DFT results

According to r²SCAN ΔSCF on r²SCAN+rVV10 geometries, a surface Ru atom (bonded to 6 Al and 4 Ru, and to Si of the adsorbate; 0.1 Å below the adsorbate-free surface's top heavy atom) beside intact adsorbed SiF4 on bare RuAl(110) (coverage 1.00 per nm²) (remark: its lab check passed, but had no case like this; partly dissociated, with a bond stretched by over 18%; at best metastable, as a reacted form is lower) has a ΔBE(Ru 3d5/2) vs. the substrate peak of 0.10 eV, an initial-state component of the Ru 3d5/2 binding energy shift with respect to the substrate line of 0.10 eV and a final-state contribution to the Ru 3d5/2 core-level shift relative to the substrate peak of 0.00 eV.